Computed values

Compound & Symmetry & Theory & Formation enthalpy [eV per atom] \\
\hline
CaY$_2$Te$_4$ & #10 & r²SCAN+rVV10 & -1.74 \\
Li3SbS4 & Pmn21 & r2SCAN meta-GGA & -0.99 \\
La$_3$Te$_2$S & #164 & DFT (PBEsol) & -1.79 \\
WOsB$_2$ & #38 & r2SCAN meta-GGA & -0.05 \\